Simulation summary

| compound | case | functional | remark | mean electron affinity χ of the two faces, referenced to the bulk conduction band minimum [eV] |
|---|---|---|---|---|
| a free-standing (112) film of 8 cation layers cut from tetragonal (P42/nmc) ZrO2 | indexed on a 3.6 × 3.6 × 5.2 Å cell, with 1 HF taken up on each face per 37 Å² cell | r2SCAN+rVV10 | not checked against measurements; it may have no barrier to the lower form; sensitive to the arrangement of H; only metastable; the k-mesh can miss a band edge | 4.06 |
| slab model of the orthorhombic Pca21 Hf0.5Zr0.5O2 (110) surface (free-standing, 8 cation layers) | polar c axis, layer-by-layer Hf/Zr ordering, 4 adsorbed H2O per face per 37 Å² surface unit cell | one-shot HSE06 on r2SCAN+rVV10 orbitals and geometries | not checked against measurements; some molecules are loosely bound and turn easily; sensitive to the arrangement of H; the k-mesh can miss a band edge | 1.71 |
| substrate-free (100) film of beta-Ga2O3 (C2/m) made up of 2 cationic layers | Miller indices referred to a 12.2 × 3.0 × 5.8 Å cell, clean surface | HSE06 on r2SCAN+rVV10 geometries | not checked against measurements; the k-mesh can miss a band edge | 4.01 |
| a free-standing (011) film of 8 cation layers cut from monoclinic (P21/c) HfO2 | at -3% biaxial strain, bare | r2SCAN+rVV10 | not checked against measurements; the k-mesh can miss a band edge | 2.84 |
| free-standing (0001) film of 6 cation layers cut from hexagonal (P-3m1) La2O3 | Miller indices referred to a 3.9 × 3.9 × 6.1 Å cell, clean surface | one-shot HSE06 on r2SCAN+rVV10 orbitals and geometries | not checked against measurements; the k-mesh can miss a band edge | 0.88 |
| freestanding (0001)-oriented α-Al2O3 (corundum structure, R-3c) film 8 cation layers thick | hkl in the 4.8 × 4.8 × 13.0 Å cell setting, 1 HCl/20 Å² adsorbed on each face | one-shot HSE06 on r2SCAN+rVV10 orbitals and geometries | not checked against measurements; sensitive to the arrangement of H; the k-mesh can miss a band edge | 2.01 |
| 10-cation-layer brookite TiO2(100) slab in vacuum | Miller indices referred to a 9.2 × 5.4 × 5.1 Å cell, clean surface | r2SCAN+rVV10 | not checked against measurements; the k-mesh can miss a band edge | 5.27 |
| free-standing GeO2 in the rutile structure (P42/mnm, (101) slab, thickness = 6 cation layers) | 2 by 1 cell, each surface having taken up 1 NH3 for every 46 Å² | r2SCAN+rVV10 | not checked against measurements; sensitive to the arrangement of H; the k-mesh can miss a band edge | 3.61 |
| freestanding MgO thin film with (100) surfaces and 7 cation layers derived from the Fm-3m rocksalt structure | uncovered surfaces, 3×3 periodic cell | one-shot HSE06 on r2SCAN+rVV10 orbitals and geometries | not checked against measurements; the k-mesh can miss a band edge | -0.36 |